r2SCAN run on CsMn2P2 (space group No. 139), FM (remark: doubtful: it includes the strain energy of another functional's geometry) finished: ΔE_f = -0.54 eV atom⁻¹
LDA run on MoSn4S10 (space group No. 164), external pressure of 6 GPa (remark: doubtful: the average over energy may be far from the value at the Fermi level itself, and can even change the other way) finished: average DOS within approximately ±0.4 eV of the Fermi level = 0.194 states/eV per atom
WC run on HfZrO4 (space group No. 115), uniaxially strained by +1% along [110] finished: calculated smallest valence-to-conduction band gap at the same k-point = 4.252 eV
r2SCAN run on LiMnInF6 (space group No. 150) finished: magnetic moment per atom = 0.56 μB per atom
PET-OMat-S (machine-learned potential) run on GeSi5C5Sn (space group No. 8) finished: ΔE_f = 0.23 eV atom⁻¹
HSE06@PBE run on Si2GeO6 (space group No. 21) finished: calculated band gap = 6.57 eV
PBEsol run on MnRh2Lu (space group Fm-3m) finished: mean atomic volume = 15.7 Å³ per atom
optB86b-vdW run on Bi2Al2As3I3, two-dimensional (2D) nanosheet (remark: doubtful) finished: ionization potential = 5.23 eV
PBEsol run on Li2CoMn3O8 (space group No. 160) finished: mean atomic volume = 9.4 Å³ per atom
PBE run on Bi2O2Se (space group I4/mmm) finished: lowest ω_opt(Γ) (< 0 if imaginary) = 23.00 cm-1
r2SCAN+SOC run on Mo2P3F3 (space group No. 65) (remark: doubtful: it includes the strain energy of another functional's geometry) finished: ΔE_f = -0.93 eV atom⁻¹
PBE run on BaPbTiSnO6 (space group No. 216), uniaxially strained by +1.2% along [001] finished: E_strained − E_unstrained = 1.130 meV/atom, uniaxial stress (tension positive) = 2.281 GPa
rev-vdW-DF2 run on Tl2ClI (space group No. 38), biaxially strained by -1.6% in the (001) plane finished: E_strained − E_unstrained = 2.669 meV/atom, average in-plane stress (tensile positive) = -0.720 GPa
PBEsol run on Mg2CdZnO4 (space group No. 6) finished: mean atomic volume = 12.9 Å³ per atom
PBE run on BaSrZr2O6 (space group No. 123), biaxially strained by -2.4% in the (110) plane finished: out-of-plane strain ε_⊥ for the (110) orientation = 1.677 %
PBEsol+D3 run on NaBeSb (space group No. 194) (remark: without LO-TO splitting) finished: highest phonon wavenumber at q = 0 (without LO–TO splitting) = 540 cm-1
LDA run on Se (space group No. 55) finished: average DOS within approximately ±0.2 eV of the Fermi level = 0.490 states/eV per atom, modulus of rigidity (Hill average) = 19.30 GPa, Young's modulus E in the Hill approximation = 52.63 GPa; vs lab value: Se (amorphous): shear modulus = 3.7 GPa, Young's modulus = 10.3 GPa (293 K)
PBE+D3(BJ) run on PbZnSSe (space group No. 156), uniaxially strained by -0.75% along [1-100] finished: cell parameter a = 3.898 Å, lattice constant c = 15.21 Å, ρ_calc = 6.333 g/cm³, avg. NN distance r_NN = 2.548 Å, min. Se–1NN distance = 2.758 Å, maximum first-shell bond length around selenium = 2.806 Å
HSE06@PBE run on GeSiN2O (space group No. 9) finished: calculated band gap = 5.60 eV
PET-OMAD-S (machine-learned potential) run on B2NP (space group No. 160) (remark: without LO-TO splitting) finished: highest phonon wavenumber at q = 0 (without LO–TO splitting) = 995 cm-1
PBE+D3(BJ) run on HfZrTiTe6 (space group No. 156) finished: ΔE_f = -0.79 eV atom⁻¹
PBE run on Sc5Al2N7 (space group No. 166), uniaxially strained by +4.5% along [11-20] finished: lattice constant c = 52.84 Å, ρ_calc = 4.092 g/cm³, avg. NN distance r_NN = 2.135 Å, min. Al–1NN distance = 2.046 Å, maximum first-shell bond length around aluminum = 2.208 Å, mean transverse strain ε_trans = -0.829 %
PBE run on TiVGe2 (space group Pmmm) finished: ΔE_f = -0.28 eV atom⁻¹
PBEsol run on PdAu (space group No. 221) finished: elastic modulus C44 = 100.9 GPa, Poisson's ratio (Hill) = 0.404